DFT results

r2SCAN+D3(BJ) gives Ca$_4$H$_6$BrCl (space group C2/m) ((010)-plane biaxial strain: +1.5%, cell clamped out of plane) a lowest optical phonon at the zone centre (negative if imaginary) of 97.05 cm⁻¹, a mean electronic relative permittivity of 4.255 and a long-wavelength refractive index (mean over directions) of 2.063.

PBEsol gives RhNa<sub>2</sub>CsCl<sub>6</sub> (space group R-3) (pressurized to 8 GPa) a lowest optical phonon at the zone centre (negative if imaginary) of 57.96 cm⁻¹, a mean electronic relative permittivity of 3.813, a long-wavelength refractive index (mean over directions) of 1.953 and a birefringence (extraordinary less ordinary index) of -0.077.

PBEsol predicts that Ir$_2$Ni (space group P$\bar{3}$m1) ([11$\bar{2}$0] axis strained uniaxially by -2%) has a lowest optical phonon at the zone centre (negative if imaginary) of 98.00 cm⁻¹.

PET-MAD-S 1.6 (machine-learned potential) predicts that Cs$_2$ThAu$_2$Te$_4$ (space group C2/m) has a lowest optical phonon at the zone centre (negative if imaginary) of 18.50 cm⁻¹.

LDA predicts that Al$_2$NP (space group P3m1) has a lowest optical phonon at the zone centre (negative if imaginary) of 75.28 cm⁻¹.

MACE-MPA-0 (machine-learned potential) gives anti-CdI2-type Ta$_2$C ([11$\bar{2}$0]–[1$\bar{1}$00] shear strain: +2.4%) a lowest optical phonon at the zone centre (negative if imaginary) of 111.4 cm⁻¹.

optB86b-vdW gives TiRu3C (space group Pm-3m) a lowest optical phonon at the zone centre (negative if imaginary) of 117.8 cm⁻¹.

PET-OMat-S (machine-learned potential) gives Y$_3$AsTe$_2$ (space group P$\bar{3}$m1) (ε$_{biax}$ = -0.75% in the (0001) plane) a lowest optical phonon at the zone centre (negative if imaginary) of 77.53 cm⁻¹.

r2SCAN gives AgNi$_2$AlO$_4$ (space group I$\bar{4}$2m) ((110)-plane biaxial strain: +2.4%, cell clamped out of plane) a lowest optical phonon at the zone centre (negative if imaginary) of 68.75 cm⁻¹.

optB86b-vdW gives TiIr (space group Cmmm) a lowest optical phonon at the zone centre (negative if imaginary) of 97.78 cm⁻¹.

PBEsol predicts that ScBiO$_3$ (space group Cc) (ε$_{biax}$ = +1.5% in the (100) plane) has a lowest optical phonon at the zone centre (negative if imaginary) of 23.40 cm⁻¹, a mean electronic relative permittivity of 5.866 and a long-wavelength refractive index (mean over directions) of 2.422.

PBEsol predicts that CuZr$_2$ (space group C2/m) has a lowest optical phonon at the zone centre (negative if imaginary) of 92.50 cm⁻¹.

PET-OMat-S (machine-learned potential) gives Ti$_2$AgAl$_3$ (space group P3m1) a lowest optical phonon at the zone centre (negative if imaginary) of 47.63 cm⁻¹.

PBEsol gives CaGe (space group Cmcm) (ε$_{biax}$ = +3% in the (001) plane) a lowest optical phonon at the zone centre (negative if imaginary) of 79.05 cm⁻¹.

BLYP predicts that SrCu$_2$Te$_2$ (space group I4/mmm) ([100] axis strained uniaxially by +2.4%) has a lowest optical phonon at the zone centre (negative if imaginary) of -31.04 cm⁻¹.

PBEsol predicts that Sn3GeSe4 (space group Cm) (at 1 GPa) has a lowest optical phonon at the zone centre (negative if imaginary) of 18.20 cm⁻¹.

r2SCAN predicts that Pb$_2$Zn$_5$S$_5$Te$_2$ (space group R3m) (at the lattice parameters of Cd$_2$Zn$_5$S$_5$Te$_2$) has a lowest optical phonon at the zone centre (negative if imaginary) of -44.73 cm⁻¹.

PBEsol gives TaPd2Al (space group P4/mmm) (-1% biaxial strain in the (001) plane) a lowest optical phonon at the zone centre (negative if imaginary) of 116.2 cm⁻¹.

HSE06+D3(BJ) gives ZrOHI (space group R$\bar{3}$m) (pressurized to 4 GPa) a lowest optical phonon at the zone centre (negative if imaginary) of 69.61 cm⁻¹.

PBEsol predicts that L12 PtCu$_3$ has a lowest optical phonon at the zone centre (negative if imaginary) of 143.8 cm⁻¹.

rVV10 gives GeSe (space group R$\bar{3}$m) (at the lattice parameters of GeTe) a lowest optical phonon at the zone centre (negative if imaginary) of 32.81 cm⁻¹.

HSE06 gives BaZn2N2 (space group P-3m1) a lowest optical phonon at the zone centre (negative if imaginary) of 92.13 cm⁻¹.

PBEsol predicts that La$_4$AlGa$_3$ (space group Cm) (ε$_{biax}$ = -2% in the (001) plane) has a lowest optical phonon at the zone centre (negative if imaginary) of 63.34 cm⁻¹.

HISS predicts that YNiHgSn$_2$ (space group I$\bar{4}$m2) has a lowest optical phonon at the zone centre (negative if imaginary) of -40.68 cm⁻¹.